Q: What does LDA give for TaSiC2 in P63mc?
A: The electronic DOS in a window of about ±0.2 eV centered on the Fermi energy is 0.332 states/eV per atom.